Computed values

amorphous In-Ga oxide (In:Ga = 2:1), O atom (bonded to 3 In; to 4 In without the defect; 2.52 Å from the defect) at interstitial H (charge -1; as H on metal; nearest metals In at 1.8 Å, In at 1.9 Å, In at 2.9 Å, In at 3.0 Å and Ga at 3.7 Å)
functional: LAK on r2SCAN geometries
remark: such values missed their lab check; a learned potential made the glass; usually not the lowest form at this charge
quadrupole coupling C_Q of ¹⁷O: 2.77 MHz

amorphous indium-gallium oxide (1:5 In:Ga), O atom (bonded to 3 Ga at 1.83 to 1.90 Å), undefected host, quenched structure no. 7
functional: r2SCAN with semicore states
remark: such values missed their lab check; a learned potential made the glass
quadrupole coupling C_Q of ¹⁷O: 5.23 MHz

amorphous Ga-Zn oxide (Ga:Zn = 5:1), O atom (neighbours Ga at 1.81 Å (which has 4 O), Ga at 1.90 Å (4 O), Zn at 1.93 Å (3 O); 2.77 Å from the defect) at an O vacancy holding one H (charge +1; as H on metal; the missing O was bonded to 2 Ga and 1 Zn; nearest metals Ga at 1.6 Å, Zn at 2.3 Å, Ga at 2.8 Å, Ga at 2.8 Å and Ga at 3.2 Å)
functional: LAK on r2SCAN geometries
remark: such values missed their lab check; a learned potential made the glass
quadrupole coupling C_Q of ¹⁷O: 4.93 MHz
field-gradient asymmetry η: 0.88

a-InGaZnO (In:Ga:Zn = 2:3:1), O atom (bonded to 2 In and 1 Ga; 2.94 Å from the defect) at an O vacancy holding two H (charge 0; as two H on metals; the missing O was bonded to 2 In and 2 Ga; nearest metals Ga at 2.2 Å, In at 2.3 Å, In at 2.4 Å, Ga at 2.5 Å and In at 3.4 Å)
functional: r2SCAN
remark: such values missed their lab check; a learned potential made the glass
quadrupole coupling C_Q of ¹⁷O: 5.55 MHz
field-gradient asymmetry η: 0.69

amorphous indium-gallium oxide (1:1 In:Ga), O atom (bonded to 1 In and 2 Ga at 1.94 to 2.04 Å), undefected host, quenched structure no. 7
functional: LAK on r2SCAN geometries
remark: such values missed their lab check; a learned potential made the glass
quadrupole coupling C_Q of ¹⁷O: 5.36 MHz

amorphous indium-gallium oxide (1:2 In:Ga), O atom (bonded to 3 Ga; 3.41 Å from the defect) at interstitial H (charge +1; as a hydroxyl; nearest metals Ga at 2.4 Å, In at 2.6 Å, Ga at 3.1 Å, Ga at 3.2 Å and In at 3.2 Å)
functional: HSE06 on r2SCAN geometries
remark: such values missed their lab check; a learned potential made the glass; includes a lasting rearrangement of the glass
quadrupole coupling C_Q of ¹⁷O: 5.23 MHz

amorphous gallium-zinc oxide (1:1 Ga:Zn), O atom (bonded to 1 Ga and 3 Zn; 3.20 Å from the defect) at an O vacancy holding one H (charge +1; as H on metal; the missing O was bonded to 2 Ga and 1 Zn; nearest metals Ga at 1.8 Å, Zn at 2.0 Å, Ga at 3.1 Å, Ga at 3.5 Å and Zn at 3.6 Å)
functional: LAK on r2SCAN geometries
remark: such values missed their lab check; a learned potential made the glass; the sign means little, as η is near 1
quadrupole coupling C_Q of ¹⁷O: 3.60 MHz

a-InGaZnO (In:Ga:Zn = 3:2:1), O atom (bonded to 3 In; 3.22 Å from the defect) at interstitial H (charge -1; as a hydroxyl; nearest metals In at 2.4 Å, Zn at 2.4 Å, In at 2.5 Å, Ga at 2.6 Å and In at 3.1 Å)
functional: r2SCAN
remark: such values missed their lab check; a learned potential made the glass; metals trap two of the electrons, and in HSE06 such forms are almost never as stable as charge +1
quadrupole coupling C_Q of ¹⁷O: 5.58 MHz
field-gradient asymmetry η: 0.56

amorphous indium-zinc oxide (2:1 In:Zn), O atom (bonded to 2 In and 2 Zn; 3.42 Å from the defect) at interstitial H (charge -1; as a hydroxyl; nearest metals Zn at 2.4 Å, In at 2.6 Å, In at 2.7 Å, Zn at 2.8 Å and In at 2.9 Å)
functional: r2SCAN
remark: such values missed their lab check; a learned potential made the glass; it may ionize in a larger cell; metals trap two of the electrons, and in HSE06 such forms are almost never as stable as charge +1; includes a lasting rearrangement of the glass
quadrupole coupling C_Q of ¹⁷O: -1.49 MHz
field-gradient asymmetry η: 0.47

amorphous gallium-zinc oxide (2:1 Ga:Zn), O atom (bonded to 2 Ga and 1 Zn at 1.80 to 1.99 Å) (the higher in coupling of 2 such), undefected host, quenched structure no. 3
functional: LAK on r2SCAN geometries
remark: such values missed their lab check; a learned potential made the glass
quadrupole coupling C_Q of ¹⁷O: 5.33 MHz

amorphous Ga-Zn oxide (Ga:Zn = 1:2), O atom (bonded to 1 Ga and 2 Zn; 3.11 Å from the defect) at interstitial H (charge -1; as H on metal; nearest metals Zn at 1.7 Å, Zn at 1.8 Å, Zn at 1.9 Å, Zn at 2.6 Å and Zn at 3.3 Å)
functional: HSE06 on r2SCAN geometries
remark: such values missed their lab check; a learned potential made the glass; usually not the lowest form at this charge
quadrupole coupling C_Q of ¹⁷O: -5.11 MHz

amorphous In-Zn oxide (In:Zn = 1:2), O atom (of a hydroxyl; neighbours Zn at 1.88 Å (which has 4 O), In at 2.13 Å (5 O); H at 1.016 Å; 1.02 Å from the defect) at interstitial H (charge +1; as a hydroxyl; nearest metals Zn at 2.3 Å, In at 2.7 Å, Zn at 2.8 Å, In at 2.9 Å and Zn at 3.0 Å)
functional: r2SCAN
remark: such values missed their lab check; a learned potential made the glass; includes a lasting rearrangement of the glass; the sign means little, as η is near 1
quadrupole coupling C_Q of ¹⁷O: -4.14 MHz
field-gradient asymmetry η: 0.91

amorphous In-Ga-Zn oxide (In:Ga:Zn = 1:4:1), O atom (bonded to 3 Ga; 3.13 Å from the defect) at an O vacancy (charge 0; the missing O was bonded to 1 In and 2 Ga; nearest metals Ga at 1.8 Å, In at 1.8 Å, Ga at 2.6 Å, Ga at 3.3 Å and Ga at 3.3 Å)
functional: HSE06 on r2SCAN geometries
remark: such values missed their lab check; a learned potential made the glass
quadrupole coupling C_Q of ¹⁷O: 3.88 MHz